Q: What does DFT-r2SCAN give for orthorhombic Cu2PdPt3 (space group Fddd)?
A: The interband ε_2 averaged over 800–2500 nm is 79.

Task: estimate the DFT-r2SCAN result for Sc3Ni2In4 (space group P-6).
Answer: single-crystal elastic constant C11 164 GPa, single-crystal elastic constant C12 53.8 GPa, single-crystal elastic constant C13 67.1 GPa, single-crystal elastic constant C33 126 GPa and single-crystal elastic constant C44 74.9 GPa